Simulation summary

| compound | space group | system | theory | remark | result |
|---|---|---|---|---|---|
| Ni₃CoGe₂Si₂ | Pm | biaxially strained by +4.5% in the (001) plane | GGA-PBE | - | density of electronic states g(E) within roughly 0.2 eV on either side of the Fermi level 0.353 states/eV per atom |
| WMoC | P3m1 | -3% uniaxial strain along [1-100] | GGA-PBEsol | - | density of electronic states g(E) within roughly 0.2 eV on either side of the Fermi level 0.478 states/eV per atom; mean magnitude of the group velocity on the Fermi surface 6.572 10⁵ m/s; total energy per atom referenced to zero strain 15.97 meV per atom; uniaxial stress (tension positive) -13.09 GPa |
| GaInP₂ | P6₃mc | 2 GPa | GGA-PBEsol | - | density of electronic states g(E) within roughly 0.2 eV on either side of the Fermi level 0.200 states/eV per atom |
| SnZrTe₄ | P3m1 | - | PBE+D3(BJ) | - | density of electronic states g(E) within roughly 0.2 eV on either side of the Fermi level 0.413 states/eV per atom |
| Hf2NbMoN4 | P3m1 | +1.6% biaxial strain in the (0001) plane, other dimensions held | DFT-LDA | - | density of electronic states g(E) within roughly 0.2 eV on either side of the Fermi level 0.517 states/eV per atom |
| AgNi₄Er | F4̄3m | - | GGA-PBEsol | doubtful | density of electronic states g(E) within roughly 0.2 eV on either side of the Fermi level 3.404 states/eV per atom; near-E_F spin polarization -78.89 % |
| WSeO6 | P4mm | on the lattice of WMoO6 | GGA-PBEsol | doubtful | density of electronic states g(E) within roughly 0.2 eV on either side of the Fermi level 0.399 states/eV per atom |
| WVN₂ | P6̄m2 | - | GGA-PBE | - | density of electronic states g(E) within roughly 0.2 eV on either side of the Fermi level 0.492 states/eV per atom; mean magnitude of the group velocity on the Fermi surface 4.311 10⁵ m/s |
| SnCdS₂ | P4mm | - | RPBE | doubtful | density of electronic states g(E) within roughly 0.2 eV on either side of the Fermi level 0.102 states/eV per atom |
| VBaSe₃ | P6₃/mmc | ferromagnetically ordered | WC | - | density of electronic states g(E) within roughly 0.2 eV on either side of the Fermi level 0.811 states/eV per atom; near-E_F spin polarization 67.71 %; maximum local spin moment 1.180 μB |
| MnBiTe3 | C2/m | - | r²SCAN+rVV10 | doubtful | density of electronic states g(E) within roughly 0.2 eV on either side of the Fermi level 0.187 states/eV per atom |
| TiWO5 | Amm2 | +0.8% uniaxial strain along [010] | DFT-LDA | - | density of electronic states g(E) within roughly 0.2 eV on either side of the Fermi level 0.088 states/eV per atom; total energy per atom referenced to zero strain 0.721 meV per atom; uniaxial stress (tension positive) 2.659 GPa |
| rock-salt ScN | Fm3̄m | - | GGA-PBEsol | - | density of electronic states g(E) within roughly 0.2 eV on either side of the Fermi level 0.031 states/eV per atom; Hill-averaged shear modulus G_H 166.4 GPa; modulus of elasticity (Hill average) 396.4 GPa; elastic stiffness constant C11 429.4 GPa; elastic stiffness constant C12 106.4 GPa; elastic stiffness constant C44 169.7 GPa |
| Zn₂PdTi | P4/mmm | biaxially strained by -0.8% in the (100) plane | GGA-PBE | - | density of electronic states g(E) within roughly 0.2 eV on either side of the Fermi level 0.794 states/eV per atom; mean magnitude of the group velocity on the Fermi surface 3.453 10⁵ m/s |
| Sn₂Fe₃Cr₃ | P6̄m2 | - | revTPSS | - | density of electronic states g(E) within roughly 0.2 eV on either side of the Fermi level 0.630 states/eV per atom; near-E_F spin polarization 24.96 %; maximum local spin moment 2.296 μB |
| ZrHfC₂ | R3̄m | uniaxially strained by -2.4% along [11̄00] | GGA-PBE | - | density of electronic states g(E) within roughly 0.2 eV on either side of the Fermi level 0.147 states/eV per atom; total energy per atom referenced to zero strain 9.759 meV per atom; uniaxial stress (tension positive) -10.04 GPa |
| Mn2ReCSn | P4/mmm | -0.5% biaxial strain in the (001) plane | GGA-PBE | - | density of electronic states g(E) within roughly 0.2 eV on either side of the Fermi level 0.551 states/eV per atom; near-E_F spin polarization -25.46 %; maximum local spin moment 1.366 μB |
| Fe3Co3Mg2C2 | P4mm | - | DFT-LDA | - | density of electronic states g(E) within roughly 0.2 eV on either side of the Fermi level 0.812 states/eV per atom; near-E_F spin polarization -60.27 %; maximum local spin moment 1.355 μB |
| In₄Te₃ | R3̄m | - | r2SCAN meta-GGA | - | density of electronic states g(E) within roughly 0.2 eV on either side of the Fermi level 0.453 states/eV per atom |
| hexagonal close-packed Zr | - | - | GGA-PBEsol | - | density of electronic states g(E) within roughly 0.2 eV on either side of the Fermi level 1.028 states/eV per atom |
| NiCo₂Si₆ | I4/mmm | uniaxially strained by +2% along [110] | r2SCAN meta-GGA | - | density of electronic states g(E) within roughly 0.2 eV on either side of the Fermi level 0.234 states/eV per atom |
| ZnCoO₂ | P3m1 | biaxially strained by -2% in the (0001) plane | DFT-LDA | not the ground state; doubtful: the average over energy may be far from the value at the Fermi level itself, and can even change the other way | density of electronic states g(E) within roughly 0.2 eV on either side of the Fermi level 0.637 states/eV per atom |
| RuHfN₂ | P6̄m2 | constrained to the HfZrN₂ lattice | GGA-PBE | - | density of electronic states g(E) within roughly 0.2 eV on either side of the Fermi level 0.905 states/eV per atom |
| AlAu | Pm3̄m | - | r2SCAN meta-GGA | - | density of electronic states g(E) within roughly 0.2 eV on either side of the Fermi level 0.311 states/eV per atom; mean magnitude of the group velocity on the Fermi surface 11.58 10⁵ m/s; ΔE relative to Cmmm 33.22 meV per atom |
| Cu3AsSe4 | I-42m | - | r2SCAN meta-GGA | - | density of electronic states g(E) within roughly 0.2 eV on either side of the Fermi level 0.258 states/eV per atom |
| Sn2CSi | P3m1 | - | GGA-PBE | - | density of electronic states g(E) within roughly 0.2 eV on either side of the Fermi level 0.160 states/eV per atom; mean magnitude of the group velocity on the Fermi surface 3.461 10⁵ m/s |
| NiCoMn₂Sb₂ | R3m | - | GGA-PBE | - | density of electronic states g(E) within roughly 0.2 eV on either side of the Fermi level 0.360 states/eV per atom; near-E_F spin polarization 95.20 %; maximum local spin moment 3.335 μB |
| Cd₂Sc | P6/mmm | 3 GPa | WC | - | density of electronic states g(E) within roughly 0.2 eV on either side of the Fermi level 0.747 states/eV per atom; mean magnitude of the group velocity on the Fermi surface 4.837 10⁵ m/s |
| BaGe | Cmcm | constrained to the BaPb lattice | LDA+SOC | - | density of electronic states g(E) within roughly 0.2 eV on either side of the Fermi level 0.354 states/eV per atom; mean magnitude of the group velocity on the Fermi surface 4.146 10⁵ m/s |
| TiN | - | - | GGA-PBE | - | density of electronic states g(E) within roughly 0.2 eV on either side of the Fermi level 0.426 states/eV per atom; mean magnitude of the group velocity on the Fermi surface 6.995 10⁵ m/s |
| HfTi3N4 | Cmmm | - | TPSS | - | density of electronic states g(E) within roughly 0.2 eV on either side of the Fermi level 0.417 states/eV per atom |
| NiCo₇ | Pmm2 | +1.5% biaxial strain in (001), no Poisson relaxation | DFT-LDA | - | density of electronic states g(E) within roughly 0.2 eV on either side of the Fermi level 0.889 states/eV per atom; near-E_F spin polarization -66.56 %; maximum local spin moment 1.695 μB |